Calculated properties

crystal, symmetry, case, method, remark, surface energy γ [J/m²]
Cd2Hg3ZnTe6, Cm, "(010) facet, 6.7 Å thick film", r²SCAN, doubtful: it includes the strain energy of another functional's geometry, 0.18
ruthenium diboride, Pmmn, "(100) facet, 4.3 Å thick film", PET-MAD-S 1.6 (machine-learned potential), -, 2.93